{"formula": "BaCN2", "sg": "I4/mcm", "xc": "an estimate of Ce³⁺'s light (r2SCAN+U ΔSCF and a learned potential's force constants, scaled to measurement)", "estimated Eem (Ce³⁺, 5d→4f) [eV]": 2.37}
{"formula": "Ca2SF2", "sg": "P-3m1", "xc": "an estimate of Ce³⁺'s light (r2SCAN+U ΔSCF and a learned potential's force constants, scaled to measurement)", "estimated Eem (Ce³⁺, 5d→4f) [eV]": 3.02}